{"compound": "Nb at a Σ = 19 (116)[11̄0] symmetric tilt GB in body-centred cubic Mo", "system": "one solute atom per 0.61 nm²", "method": "RPBE", "remark": "the same calculation in r2SCAN missed its lab check", "minimum segregation energy over all sites, relative to a substitutional site in bulk Mo (negative if bound) [eV]": -0.35}